First-principles data

crystal & case & functional & remark & initial-state chemical shift of the Zn 1s binding energy from its mean in the defect-free film [eV] & Zn 1s binding energy shift without final-state effects, relative to the same atom in the absence of the defect [eV] \\
\hline
amorphous InGaZnO4 of low density (4.75 g/cm³) & Zn atom (bonded to 4 O; to 3 O without the defect; 2.58 Å from the defect) at interstitial H (charge +1; as a hydroxyl; nearest metals Ga at 2.4 Å, Zn at 2.6 Å, In at 2.7 Å, Ga at 3.2 Å and Zn at 3.3 Å) & r2SCAN & not checked against measurements; a learned potential made the glass; includes a lasting rearrangement of the glass; without the cell's charged background, about 0.2 eV higher per unit of positive charge; with the core hole its sign may differ & 0.01 & -0.80 \\
amorphous indium gallium zinc oxide with an atomic ratio of In:Ga:Zn = 3:1:2 & Zn atom (bonded to 4 O; 2.83 Å from the defect) at an O vacancy holding one H (charge -1; as H on metal; the missing O was bonded to 3 In; nearest metals In at 1.9 Å, In at 2.2 Å, In at 2.2 Å, Zn at 3.5 Å and Zn at 3.5 Å) & r2SCAN & not checked against measurements; a learned potential made the glass; it may ionize in a larger cell; metals trap two of the electrons, and in HSE06 such forms are almost never as stable as charge +1; includes a lasting rearrangement of the glass; without the cell's charged background, about 0.2 eV higher per unit of positive charge; with the core hole its sign may differ & 0.35 & 0.06 \\
amorphous In-Ga-Zn oxide (In:Ga:Zn = 1:3:6) & Zn atom (bonded to 4 O; 2.34 Å from the defect) at interstitial H (charge +1; as a hydroxyl; nearest metals Ga at 2.2 Å, Zn at 2.3 Å, Zn at 2.3 Å, Zn at 2.7 Å and Zn at 2.8 Å) & r2SCAN & not checked against measurements; a learned potential made the glass; includes a lasting rearrangement of the glass; without the cell's charged background, about 0.2 eV higher per unit of positive charge; with the core hole its sign may differ & 0.28 & -0.07 \\
amorphous In-Ga-Zn oxide (In:Ga:Zn = 1:1:4) & Zn atom (bonded to 4 O; 3.25 Å from the defect) at an O vacancy (charge 0; the missing O was bonded to 2 In and 2 Zn; nearest metals In at 1.5 Å, Zn at 1.8 Å, Zn at 2.2 Å, Ga at 3.0 Å and In at 3.1 Å) & r2SCAN & not checked against measurements; a learned potential made the glass; with the core hole its sign may differ & 0.49 & 0.16 \\
In-Zn-O in the amorphous phase (In:Zn at. ratio 2:1) & Zn atom (bonded to 4 O; 3.17 Å from the defect) at an O vacancy holding two H (charge +2; as one H on metal and a hydroxyl; the missing O was bonded to 4 In; nearest metals In at 2.1 Å, In at 2.3 Å, In at 2.3 Å, In at 2.7 Å and Zn at 3.7 Å) & r2SCAN & not checked against measurements; a learned potential made the glass; without the cell's charged background, about 0.2 eV higher per unit of positive charge; with the core hole its sign may differ & 0.63 & 0.33 \\
In-Zn-O in the amorphous phase (In:Zn at. ratio 1:2) & Zn atom (bonded to 5 O; 3.99 Å from the defect) at an O vacancy (charge +2; the missing O was bonded to 3 Zn; nearest metals Zn at 2.1 Å, Zn at 2.2 Å, Zn at 2.8 Å, Zn at 2.8 Å and Zn at 3.2 Å) & r2SCAN & not checked against measurements; a learned potential made the glass; without the cell's charged background, about 0.2 eV higher per unit of positive charge; with the core hole its sign may differ & -0.14 & -0.10 \\
amorphous Ga-Zn oxide (Ga:Zn = 1:1) & Zn atom (bonded to 3 O; to 4 O without the defect; 2.56 Å from the defect) at an O vacancy holding one H (charge -1; as H on metal; the missing O was bonded to 1 Ga and 3 Zn; nearest metals Ga at 1.8 Å, Zn at 2.6 Å, Zn at 2.6 Å, Zn at 2.7 Å and Ga at 2.8 Å) & r2SCAN & not checked against measurements; a learned potential made the glass; metals trap two of the electrons; includes a lasting rearrangement of the glass; without the cell's charged background, about 0.2 eV higher per unit of positive charge; with the core hole its sign may differ & 0.92 & 0.90 \\
In-Zn-O in the amorphous phase (In:Zn at. ratio 1:5) & Zn atom (bonded to 4 O; 3.51 Å from the defect) at an O vacancy (charge +2; the missing O was bonded to 4 Zn; nearest metals Zn at 1.9 Å, Zn at 2.2 Å, Zn at 2.5 Å, Zn at 2.5 Å and Zn at 3.3 Å) & r2SCAN & not checked against measurements; a learned potential made the glass; without the cell's charged background, about 0.2 eV higher per unit of positive charge; with the core hole its sign may differ & 0.12 & -0.01 \\